Simulation summary

β-WSi2, substitutional cerium on the tungsten site (Ce_{W}), substitution level 1/9 by DFT-r2SCAN → energy of substitution 2.80 eV
Ba2HfO4 (I4/mmm), (001) surface, 20.0 Å film by DFT-r2SCAN → E_vac − E_VBM 3.83 eV
YCo5 (P6/mmm, #191), substitutional copper on the cobalt site (Cu_{Co}) (6-fold site), 3.33% Cu doping by DFT-PBEsol → density of states N(E) averaged over approximately EF ± 0.4 eV 1.402 states/eV per atom, electron spin polarization in an energy window around EF -65.58 %, net spin magnetization integrated over the cell 39.29 μB, largest on-site spin moment 1.464 μB
Ti2NbCN2 (I4/mmm), (001) surface, 12.8 Å film by DFT-HSE06 (remark: doubtful: it includes the strain energy of another functional's geometry) → surface energy γ 1.38 J m⁻²